strontium titanium rhodium oxide Sr3Ti2RhO9 [#164]
functional: HISS
largest single-site spin moment (m_max): 0.675 Bohr magnetons

AuAgF6 [P312], O substituting for F, 1 in 18
functional: RS-DDH
calculated maximum gap around the Fermi energy: 2.604 eV
calculated energy separation between the highest filled and lowest empty states: 2.604 eV
total spin moment ms of the cell: 1 Bohr magnetons
largest single-site spin moment (m_max): 0.620 Bohr magnetons

elemental gallium-III, (110) surface, 18.0 Å film
functional: PBEsol
density of states within about 0.2 eV of the Fermi energy: 0.398 states/eV per atom

barium strontium tin oxide BaSrSn4O6 [#38]
functional: SCAN
hole effective mass mh* harmonically averaged over directions: 0.302 m_0

Mg-Pd-Au compound Mg4PdAu2, (0001) film, about 15 Å thick (on the ordered crystal's own axes), with Ag for the outermost Mg
functional: HSE06
density of states within about 0.2 eV of the Fermi energy: 0.301 states/eV per atom

Pd-Ag compound Pd7Ag6 [#166]
functional: r2SCAN+SOC
density of states within about 0.4 eV of the Fermi energy: 0.572 states/eV per atom

tripotassium nitride [#193], O substitutional on N, 1 in 6
functional: PBEsol
substitution energy: -4.95 eV

Zn2Cs2STe2 [#12], (110) surface, 8.2 Å film
functional: HSE06
E_vac − E_VBM: 4.33 eV

lanthanum platinum nitride La2PtN2 [#139]
functional: HSE06
calculated minimum direct band gap: 0.180 eV

BaMgZn2Ga2 [P-3m1]
functional: LDA
calculated bandgap: 0.00 eV

titanium niobium germanide Ti3NbGe8 [#21], Hf substitutional on Nb, 1 in 4
functional: r²SCAN
cell length a: 8.655 Å
cell length b: 8.787 Å
unit-cell edge length c: 5.046 Å
average bond length at the dopant site (10 nearest neighbors): 2.824 Å
change in cell volume per atom: 0.559 %

Ac4O4BrCl3 [#107]
functional: PBEsol
electron band mass: 0.51 m_0

cassiterite (tin(IV) oxide), (101) surface, 5.3 Å film
functional: HSE06
E_vac − E_CBM: 5.95 eV
measured: SnO2 (P42/mnm): electron affinity = 4.8 eV

Ir-Rh compound Ir2Rh3 [#2], neutral vacant Rh site (site 3 of 3), 30-atom cell
functional: r²SCAN
density of states within about 0.4 eV of the Fermi energy: 1.116 states/eV per atom

Zr-Nb-Pt compound Zr5NbPt2 [#115]
functional: PET-OMAD-S (machine-learned potential)
transverse elastic wave velocity in the polycrystal: 2.359 km s⁻¹
Debye characteristic temperature from elastic data: 295.0 K

potassium lithium zinc telluride KLiZnTe2 [#119]
functional: r2SCAN+D3(BJ)-ATM
electron band mass: 0.20 m_0

La4SbSe2S [#74], (110) surface, 12.2 Å film
functional: HSE06
density of states within about 0.2 eV of the Fermi energy: 0.433 states/eV per atom

2H-molybdenum(IV) telluride, Al substitutional on Mo, 1 in 8
functional: HSE06
remark: doubtful: the run may have ended in a false, metastable or unconverged electronic or spin state
calculated maximum gap around the Fermi energy: 0.408 eV
calculated energy separation between the highest filled and lowest empty states: 0.000 eV
total spin moment ms of the cell: 1 Bohr magnetons
largest single-site spin moment (m_max): 0.298 Bohr magnetons
measured: undoped MoTe2 (2H, P63/mmc): band gap = 1.0 eV (bulk, indirect)

Na2TlAs [P21/m], (010) surface, 11.3 Å film
functional: HISS+SOC
calculated minimum direct band gap: 1.175 eV

Mn-Ni compound Mn3Ni2 [#123], (110) surface, 7.8 Å film
functional: AM05
remark: doubtful
spin polarization P close to the Fermi level: -30.33 %

lanthanum aluminum lead germanide La2Al2PbGe3 [#156]
functional: PBEsol
bulk modulus B: 64 GPa

YAsS [#62], (010) surface, 3.8 Å film
functional: PBEsol
mean nearest-neighbour distance: 2.584 Å
film thickness measured between the outermost atomic centers: 3.058 Å
shortest nearest-neighbor distance: 2.568 Å

CrRu3 [Imm2], (100) surface, 8.0 Å film
functional: TASK
work function: 3.75 eV

K4Pd2Te3Se [Cm]
functional: HSE06
average nearest-neighbor distance around Se (CN = 2): 2.540 Å
average nearest-neighbor distance around Te (CN = 2): 2.638 Å